{"formula": "LiBa4AgRe2N8", "sg": "Pm", "xc": "Meep, on r²SCAN with the gap of HSE06", "wire-grid PER at 193 nm [dB]": 44.8, "pass-axis transmittance of the wire grid at 193 nm [%]": 27}
{"formula": "trigonal Sc4GaGe3O4", "sg": "P3m1, trigonal", "xc": "r²SCAN", "electrical resistivity of a square nanowire 8 nm wide at 300 K (r2SCAN, with any SOC correction) [uOhm cm]": 53.2, "Drude relaxation time at 300 K (r2SCAN, with any spin-orbit correction) [fs]": 10.7, "r2SCAN Ziman electron-phonon resistivity at 77 K, SOC-corrected where applicable [uOhm cm]": 8.66, "unscreened plasma frequency (r2SCAN, spin-orbit corrected where applicable) [eV]": 3.00, "(1/ρ)(dρ/dT) of the phonon-limited resistivity at 300 K in r2SCAN with any SOC correction [% per K]": 0.366, "ratio of the resistivity along the least conductive direction to that along the most conductive": 1114.41}
{"formula": "Sr3Fe2O5Cl2", "sg": "I4/mmm", "case": "(001) surface", "xc": "r²SCAN+U", "ionization energy [eV]": 6.01}
{"formula": "monoclinic platinum silicide (Pt6Si5)", "sg": "P2_1/m, monoclinic", "xc": "r²SCAN, quasi-harmonic to first order", "mean linear thermal expansion coefficient at 300 K from r2SCAN [ppm/°C]": 8.8, "average linear thermal expansion coefficient from 300 to 1000 K calculated with r2SCAN [ppm/°C]": 9.4, "thermodynamic Gruneisen parameter γth at T = 300 K from the r2SCAN meta-GGA": 2.07, "constant-volume thermal pressure coefficient at 300 K from the r2SCAN functional [MPa/K]": 5.08}
{"formula": "monoclinic GeB2As4O11", "sg": "C2, monoclinic", "xc": "HSE06", "clamped-ion dielectric permittivity ε(∞)": 2.80, "frequency of the lowest-lying optic mode at the zone centre [cm⁻¹]": 42, "top of the phonon spectrum at Γ with the LO–TO correction applied [cm⁻¹]": 1460}
{"formula": "tetragonal intermetallic Pd3Zn4", "sg": "I4/mmm, tetragonal", "xc": "r²SCAN", "magnetization M [Bohr magnetons per atom]": 0.00}
{"formula": "trigonal lead bismuth telluride (Pb3Bi2Te6)", "sg": "P3_112, trigonal", "xc": "r²SCAN+rVV10", "D_calc [g/cc]": 7.71, "decomposition energy (negative if stable) [meV/atom]": 44, "cohesion energy [eV per atom]": 3.02}
{"formula": "cubic intermetallic Co9Al7", "sg": "Pm-3m, cubic", "xc": "r²SCAN", "mean atomic volume [Å^3/atom]": 11.4}